Simulation summary

La$_{3}$Gd$_{3}$AuBi$_{2}$ in P$\bar{6}$2m, No. 189 by r2SCAN meta-GGA → magnetic moment 2.97 μB per atom
UGa$_{2}$Al in P4/mmm, No. 123 by r2SCAN meta-GGA → magnetic moment 0.00 μB per atom
GdBiO$_{4}$ in I4$_{1}$/a, No. 88 by r²SCAN+rVV10 → magnetic moment 0.00 μB per atom
NaAg$_{2}$TaO$_{4}$ in C2/c, No. 15 by DFT (PBE) → magnetic moment 0.00 μB per atom
FeZrI in P$\bar{3}$m1, No. 164 by r²SCAN+rVV10 (remark: the magnetic order is undecided) → magnetic moment 0.34 μB per atom
Fe4Br2Cl13 in P-1 by r²SCAN+rVV10 → magnetic moment 0.00 μB per atom
FeClF in P4$_{2}$/mmc, No. 131 by r²SCAN+U → magnetic moment 0.00 μB per atom
Sr$_{3}$Pd$_{2}$ in P$\bar{3}$m1, No. 164 by r2SCAN meta-GGA → magnetic moment 0.00 μB per atom
SrRhGe in Pnma, No. 62 by r2SCAN meta-GGA → magnetic moment 0.00 μB per atom
TiFe$_{2}$Si$_{2}$ in Pbcm, No. 57 by r2SCAN meta-GGA → magnetic moment 0.00 μB per atom
copper(I) iodide in Fm$\bar{3}$m, No. 225 by vdW-DF-cx → magnetic moment 0.00 μB per atom
ScCrN$_{2}$ in R$\bar{3}$m, No. 166 by r²SCAN+rVV10 → magnetic moment 0.00 μB per atom